Simulation summary

Q: What does r2SCAN+U and HSE06 give for CuFeV4O12 (space group No. 5)?
A: The maximum longitudinal piezoelectric coefficient e33* is 0.23 C/m2, the highest longitudinal piezoelectric charge constant d is 4.4 pC/N, the maximum shear piezoelectric charge constant is 5.8 pC/N, the absolute value of the hydrostatic piezoelectric charge coefficient is 0.8 pC/N, the longitudinal g_max is 44.3 mV m/N and the square of the maximum thickness-mode electromechanical coupling factor is 0.6 %.

Task: estimate the r2SCAN+U and HSE06 result for LiFeP2O7 (lithium iron(III) pyrophosphate) (space group No. 4).
Answer: maximum longitudinal piezoelectric coefficient e33* 0.31 C/m2, highest longitudinal piezoelectric charge constant d 2.9 pC/N, maximum shear piezoelectric charge constant 4.7 pC/N, absolute value of the hydrostatic piezoelectric charge coefficient 3.8 pC/N, longitudinal g_max 43.3 mV m/N and square of the maximum thickness-mode electromechanical coupling factor 1.3 %

Task: estimate the r2SCAN+rVV10 and r2SCAN result for COS (carbon oxysulfide) (space group No. 160).
Answer: maximum longitudinal piezoelectric coefficient e33* 0.27 C/m2, highest longitudinal piezoelectric charge constant d 8.0 pC/N, maximum shear piezoelectric charge constant 7.7 pC/N, absolute value of the hydrostatic piezoelectric charge coefficient 9.9 pC/N, longitudinal g_max 232 mV m/N and square of the maximum thickness-mode electromechanical coupling factor 6.2 %

Q: What does r2SCAN+rVV10 and r2SCAN give for BiAlTeCl4 (space group No. 82)?
A: The maximum longitudinal piezoelectric coefficient e33* is 0.04 C/m2, the highest longitudinal piezoelectric charge constant d is 1.9 pC/N, the absolute value of the hydrostatic piezoelectric charge coefficient is 0.0 pC/N, the longitudinal g_max is 23.6 mV m/N, the square of the maximum thickness-mode electromechanical coupling factor is 0.1 % and the peak electromechanical coupling k² of the shear thickness mode is 0.4 %.

Q: What does DFT-r2SCAN give for BiNb3(PO4)6 (space group No. 146)?
A: The maximum longitudinal piezoelectric coefficient e33* is 0.24 C/m2, the highest longitudinal piezoelectric charge constant d is 2.2 pC/N, the maximum shear piezoelectric charge constant is 4.3 pC/N, the absolute value of the hydrostatic piezoelectric charge coefficient is 3.0 pC/N, the longitudinal g_max is 20.5 mV m/N and the square of the maximum thickness-mode electromechanical coupling factor is 0.4 %.

Task: estimate the r2SCAN+rVV10 and r2SCAN result for Cu2CrS4 (space group No. 121).
Answer: maximum longitudinal piezoelectric coefficient e33* 0.05 C/m2, highest longitudinal piezoelectric charge constant d 2.2 pC/N, maximum shear piezoelectric charge constant 6.4 pC/N, absolute value of the hydrostatic piezoelectric charge coefficient 0.0 pC/N, longitudinal g_max 25.9 mV m/N and square of the maximum thickness-mode electromechanical coupling factor 0.0 %

Q: What does DFT-r2SCAN give for TaNiGa (space group No. 216)?
A: The maximum longitudinal piezoelectric coefficient e33* is 0.27 C/m2, the highest longitudinal piezoelectric charge constant d is 1.2 pC/N, the maximum shear piezoelectric charge constant is 2.1 pC/N, the absolute value of the hydrostatic piezoelectric charge coefficient is 0.0 pC/N, the longitudinal g_max is 4.5 mV m/N and the square of the maximum thickness-mode electromechanical coupling factor is 0.1 %.

Task: estimate the r2SCAN+rVV10 and r2SCAN result for AgCuZnSiTe4 (space group No. 82).
Answer: maximum longitudinal piezoelectric coefficient e33* 0.04 C/m2, highest longitudinal piezoelectric charge constant d 0.9 pC/N, maximum shear piezoelectric charge constant 2.4 pC/N, absolute value of the hydrostatic piezoelectric charge coefficient 0.0 pC/N, longitudinal g_max 7.6 mV m/N and square of the maximum thickness-mode electromechanical coupling factor 0.0 %

Q: What does DFT-r2SCAN give for Sr5Zr3F22 (space group P21212)?
A: The maximum longitudinal piezoelectric coefficient e33* is 0.02 C/m2, the highest longitudinal piezoelectric charge constant d is 0.2 pC/N, the maximum shear piezoelectric charge constant is 3.0 pC/N, the absolute value of the hydrostatic piezoelectric charge coefficient is 0.0 pC/N, the longitudinal g_max is 2.7 mV m/N and the square of the maximum thickness-mode electromechanical coupling factor is 0.0 %.

Q: What does r2SCAN+rVV10 and r2SCAN give for AgIn3Se5 (space group No. 1)?
A: The maximum longitudinal piezoelectric coefficient e33* is 0.34 C/m2, the highest longitudinal piezoelectric charge constant d is 7.6 pC/N, the maximum shear piezoelectric charge constant is 13.0 pC/N, the absolute value of the hydrostatic piezoelectric charge coefficient is 2.3 pC/N, the longitudinal g_max is 78.3 mV m/N and the square of the maximum thickness-mode electromechanical coupling factor is 2.0 %.

Task: estimate the r2SCAN+rVV10 and r2SCAN result for CHKN2 (potassium hydrogen cyanamide) (space group No. 19).
Answer: maximum longitudinal piezoelectric coefficient e33* 0.12 C/m2, absolute value of the hydrostatic piezoelectric charge coefficient 0.0 pC/N, square of the maximum thickness-mode electromechanical coupling factor 0.8 %, largest thin-film piezoelectric coefficient e31,f 0.20 C/m2 and max. energy harvesting FoM 0.68 GPa

Q: What does r2SCAN and HSE06 give for La3MnGaS7 (space group No. 173)?
A: The maximum longitudinal piezoelectric coefficient e33* is 1.77 C/m2, the highest longitudinal piezoelectric charge constant d is 50.1 pC/N, the maximum shear piezoelectric charge constant is 52.6 pC/N, the absolute value of the hydrostatic piezoelectric charge coefficient is 15.2 pC/N, the longitudinal g_max is 166 mV m/N and the square of the maximum thickness-mode electromechanical coupling factor is 18.2 %.

Q: What does DFT-r2SCAN give for SrGaSbO (space group No. 186)?
A: The maximum longitudinal piezoelectric coefficient e33* is 0.42 C/m2, the highest longitudinal piezoelectric charge constant d is 7.0 pC/N, the maximum shear piezoelectric charge constant is 16.0 pC/N, the absolute value of the hydrostatic piezoelectric charge coefficient is 3.7 pC/N, the longitudinal g_max is 59.7 mV m/N and the square of the maximum thickness-mode electromechanical coupling factor is 1.8 %.

Task: estimate the DFT-r2SCAN result for ScIn(AsO4)2 (space group No. 119).
Answer: maximum longitudinal piezoelectric coefficient e33* 0.18 C/m2, highest longitudinal piezoelectric charge constant d 1.2 pC/N, maximum shear piezoelectric charge constant 3.5 pC/N, absolute value of the hydrostatic piezoelectric charge coefficient 0.0 pC/N, longitudinal g_max 12.0 mV m/N and square of the maximum thickness-mode electromechanical coupling factor 0.1 %

Q: What does r2SCAN+U and HSE06 give for MnS3O9 (space group No. 9)?
A: The maximum longitudinal piezoelectric coefficient e33* is 0.33 C/m2 and the largest thin-film piezoelectric coefficient e31,f is 0.65 C/m2.

Q: What does DFT-r2SCAN give for BaB4O7 (barium tetraborate) (space group No. 31)?
A: The maximum longitudinal piezoelectric coefficient e33* is 0.41 C/m2, the highest longitudinal piezoelectric charge constant d is 1.9 pC/N, the maximum shear piezoelectric charge constant is 3.3 pC/N, the absolute value of the hydrostatic piezoelectric charge coefficient is 1.4 pC/N, the longitudinal g_max is 22.5 mV m/N and the square of the maximum thickness-mode electromechanical coupling factor is 0.6 %.

Q: What does r2SCAN+U and HSE06 give for CrZrTaO6 (space group No. 102)?
A: The maximum longitudinal piezoelectric coefficient e33* is 0.46 C/m2, the highest longitudinal piezoelectric charge constant d is 1.5 pC/N, the maximum shear piezoelectric charge constant is 3.1 pC/N, the absolute value of the hydrostatic piezoelectric charge coefficient is 1.7 pC/N, the longitudinal g_max is 6.4 mV m/N and the square of the maximum thickness-mode electromechanical coupling factor is 0.3 %.

Task: estimate the r2SCAN+U and HSE06 result for Ca2CoSi2O7 (space group No. 113).
Answer: maximum longitudinal piezoelectric coefficient e33* 0.09 C/m2, highest longitudinal piezoelectric charge constant d 2.3 pC/N, maximum shear piezoelectric charge constant 7.0 pC/N, absolute value of the hydrostatic piezoelectric charge coefficient 0.0 pC/N, longitudinal g_max 23.5 mV m/N and square of the maximum thickness-mode electromechanical coupling factor 0.0 %

Q: What does DFT-r2SCAN give for Al2CO (space group Pna21)?
A: The maximum longitudinal piezoelectric coefficient e33* is 1.46 C/m2, the highest longitudinal piezoelectric charge constant d is 7.0 pC/N, the maximum shear piezoelectric charge constant is 7.8 pC/N, the absolute value of the hydrostatic piezoelectric charge coefficient is 2.1 pC/N, the longitudinal g_max is 61.3 mV m/N and the square of the maximum thickness-mode electromechanical coupling factor is 7.0 %.

Task: estimate the DFT-r2SCAN result for BeSnP2 (space group I-42d).
Answer: maximum longitudinal piezoelectric coefficient e33* 0.05 C/m2, highest longitudinal piezoelectric charge constant d 0.4 pC/N, maximum shear piezoelectric charge constant 0.8 pC/N, absolute value of the hydrostatic piezoelectric charge coefficient 0.0 pC/N, longitudinal g_max 3.8 mV m/N and square of the maximum thickness-mode electromechanical coupling factor 0.0 %

Task: estimate the DFT-r2SCAN result for SrYAl3O7 (space group No. 35).
Answer: maximum longitudinal piezoelectric coefficient e33* 0.71 C/m2, highest longitudinal piezoelectric charge constant d 8.4 pC/N, maximum shear piezoelectric charge constant 20.1 pC/N, absolute value of the hydrostatic piezoelectric charge coefficient 2.3 pC/N, longitudinal g_max 84.6 mV m/N and square of the maximum thickness-mode electromechanical coupling factor 3.3 %

Q: What does r2SCAN+rVV10 and r2SCAN give for Sr2SiSe4 (space group No. 40)?
A: The maximum longitudinal piezoelectric coefficient e33* is 0.52 C/m2, the highest longitudinal piezoelectric charge constant d is 15.5 pC/N, the maximum shear piezoelectric charge constant is 31.3 pC/N, the absolute value of the hydrostatic piezoelectric charge coefficient is 0.7 pC/N, the longitudinal g_max is 141 mV m/N and the square of the maximum thickness-mode electromechanical coupling factor is 4.6 %.

Q: What does r2SCAN+U and HSE06 give for V5O12 (space group No. 5)?
A: The maximum longitudinal piezoelectric coefficient e33* is 0.71 C/m2, the highest longitudinal piezoelectric charge constant d is 16.8 pC/N, the maximum shear piezoelectric charge constant is 22.7 pC/N, the absolute value of the hydrostatic piezoelectric charge coefficient is 8.2 pC/N, the longitudinal g_max is 149 mV m/N and the square of the maximum thickness-mode electromechanical coupling factor is 5.5 %.

Task: estimate the DFT-r2SCAN result for 10H-silicon carbide (space group No. 156).
Answer: maximum longitudinal piezoelectric coefficient e33* 0.07 C/m2, highest longitudinal piezoelectric charge constant d 0.1 pC/N, maximum shear piezoelectric charge constant 0.1 pC/N, absolute value of the hydrostatic piezoelectric charge coefficient 0.1 pC/N, longitudinal g_max 1.5 mV m/N and square of the maximum thickness-mode electromechanical coupling factor 0.0 %